At the rev-vdW-DF2 level, the band of the O-H stretch of weakly hydrogen-bonded OH bonded to two Al (3 modes per cell) at the reacting site after the step O-H* + HfI4 → O-HfI3* + HI on hydroxylated α-Al2O3(0001) surface with 15.3 bridging OH groups per nm² (simulation cell of 1.4 nm²) (remark: not checked against measurements; the product may have lower forms) shows an IR intensity per cell with the field normal to the surface of 140 km/mol.